Calculated properties

According to Boltzmann equation in the hybrid HSE06, orthorhombic KCuO2 (potassium cuprate(III)) (space group Cmcm, no. 63) (temperature: 300) has an average κL at 300 K (HSE06, BTE) of 6.53 W/mK, a smallest principal value of the lattice thermal conductivity tensor at 300 K (HSE06) of 1.80 W/mK, a κL,max/κL,min (HSE06, 300 K) of 8.3, a mean relative phonon linewidth at 300 K (HSE06) of 2.7 % and a coherence (tunnelling) conductivity normalised to total κL at 300 K (HSE06 + BTE) of 4.77 %. At the Boltzmann equation in the hybrid HSE06 level, tetragonal LiCu2TaS4 (space group P-42m, no. 111) (temperature: 300) shows an average κL at 300 K (HSE06, BTE) of 4.19 W/mK, a smallest principal value of the lattice thermal conductivity tensor at 300 K (HSE06) of 1.89 W/mK, a κL,max/κL,min (HSE06, 300 K) of 2.8, a mean relative phonon linewidth at 300 K (HSE06) of 4.1 % and a coherence (tunnelling) conductivity normalised to total κL at 300 K (HSE06 + BTE) of 2.79 %.